DFT results

We ran DFT-PBEsol on La$_3$FeO$_6$ in #146 and found that its calculated widest gap near the Fermi level is 0.940 eV and its calculated gap between filled and empty levels is 0.940 eV. When a (010) film of KO3Cl (about 8 Å thick, with Se for the outermost O) is calculated with HSE06@PBE, the ionization potential is 6.48 eV.